crystal	symmetry	functional	result
Ba2AsI	No. 166	PET-OMAD-S (machine-learned potential)	shear modulus (Hill average) 12.58 GPa; Young's modulus (Hill average) 32.08 GPa; elastic constant C11 42.63 GPa; elastic constant C12 12.93 GPa; elastic constant C13 17.62 GPa; elastic constant C33 32.65 GPa
Al3GaS4Te2	No. 8	SevenNet-0 (machine-learned potential)	shear modulus (Hill average) 13.91 GPa; Young's modulus (Hill average) 35.49 GPa; Poisson's ratio (Hill average) 0.276; longitudinal speed of sound in a polycrystal 3.623 km/s; transverse speed of sound in a polycrystal 2.015 km/s; elastic Debye temperature 225.8 K
rubidium yttrium iodide (Rb3YI6)	No. 148	PET-MAD-S 1.6 (machine-learned potential)	shear modulus (Hill average) 4.33 GPa; Young's modulus (Hill average) 11.30 GPa; elastic constant C11 16.83 GPa; elastic constant C12 8.84 GPa; elastic constant C13 5.65 GPa; elastic constant C33 14.06 GPa
TiSi4C5	No. 82	GGA-PBEsol	shear modulus (Hill average) 117.1 GPa; Young's modulus (Hill average) 295.7 GPa; elastic constant C11 336.2 GPa; elastic constant C12 130.0 GPa; elastic constant C13 153.4 GPa
Ca2AgAuCu2Si4	No. 21	PET-OMat-S (machine-learned potential)	shear modulus (Hill average) 42.85 GPa; Young's modulus (Hill average) 110.3 GPa; highest zone-centre vibration of the computed cell 432.5 cm⁻¹; energy of mixing from CaAgCuSi2 and CaAuCuSi2 in the I-4m2 structure 0.599 meV/atom; Poisson's ratio (Hill average) 0.287; longitudinal speed of sound in a polycrystal 4.965 km/s
strontium cadmium oxide (Sr2CdO3)	No. 139	GGA-PBEsol	shear modulus (Hill average) 55.92 GPa; Young's modulus (Hill average) 141.3 GPa; elastic constant C11 166.6 GPa; elastic constant C12 68.18 GPa; elastic constant C13 59.18 GPa
Pb6S2Te3Se	No. 8	GGA-PBEsol	shear modulus (Hill average) 28.34 GPa; Young's modulus (Hill average) 71.59 GPa; highest zone-centre vibration of the computed cell 183.0 cm⁻¹; energy of mixing from Pb3STe2 and Pb3SSe2 in the P-3m1 structure 5.201 meV/atom; Poisson's ratio (Hill average) 0.263; longitudinal speed of sound in a polycrystal 3.276 km/s
MgZnSiO4	Imma	GGA-PBEsol	shear modulus (Hill average) 92.84 GPa; Young's modulus (Hill average) 237.2 GPa; Poisson's ratio (Hill average) 0.278; longitudinal speed of sound in a polycrystal 8.198 km/s; transverse speed of sound in a polycrystal 4.548 km/s
Ca-Sc compound CaSc3	No. 187	PET-OMAD-S (machine-learned potential)	shear modulus (Hill average) 20.60 GPa; Young's modulus (Hill average) 52.53 GPa; elastic constant C11 71.74 GPa; elastic constant C12 26.66 GPa; elastic constant C13 19.77 GPa; elastic constant C33 74.61 GPa
TiTa2Sb	P42/mmc	SevenNet-0 (machine-learned potential)	shear modulus (Hill average) 65.76 GPa; Young's modulus (Hill average) 176.7 GPa; elastic constant C11 303.4 GPa; elastic constant C12 119.0 GPa; elastic constant C13 146.7 GPa; elastic constant C33 263.4 GPa
rubidium indium gallium hydride (Rb2InGaH4)	No. 38	GGA-PBEsol	shear modulus (Hill average) 9.69 GPa; Young's modulus (Hill average) 24.56 GPa; Poisson's ratio (Hill average) 0.267; longitudinal speed of sound in a polycrystal 2.943 km/s; transverse speed of sound in a polycrystal 1.658 km/s
magnesium cyanamide (MgCN2)	No. 194	GGA-PBEsol	shear modulus (Hill average) 25.24 GPa; Young's modulus (Hill average) 70.05 GPa; elastic constant C11 149.5 GPa; elastic constant C12 46.37 GPa; elastic constant C13 60.89 GPa
ScTiRe4	F-43m	PET-OMat-S (machine-learned potential)	shear modulus (Hill average) 43.98 GPa; Young's modulus (Hill average) 124.2 GPa; elastic constant C11 263.0 GPa; elastic constant C12 218.9 GPa; elastic constant C44 69.57 GPa; Poisson's ratio (Hill average) 0.411
KRhTe2	R-3m	GGA-PBEsol	shear modulus (Hill average) 23.50 GPa; Young's modulus (Hill average) 60.02 GPa; elastic constant C11 103.9 GPa; elastic constant C12 32.64 GPa; elastic constant C13 26.80 GPa
Hf-Zr-Rh compound Hf2ZrRh	No. 123	SevenNet-0 (machine-learned potential)	shear modulus (Hill average) 7.71 GPa; Young's modulus (Hill average) 22.62 GPa; elastic constant C11 143.6 GPa; elastic constant C12 122.5 GPa; elastic constant C13 103.3 GPa; elastic constant C33 108.0 GPa
SnGeMnTe4	No. 8	MACE-MPA-0 (machine-learned potential)	shear modulus (Hill average) 9.94 GPa; Young's modulus (Hill average) 26.95 GPa; highest zone-centre vibration of the computed cell 173.5 cm⁻¹; energy of mixing from Sn2MnTe4 and Ge2MnTe4 in the C2/m structure 9.066 meV/atom; Poisson's ratio (Hill average) 0.356; longitudinal speed of sound in a polycrystal 2.690 km/s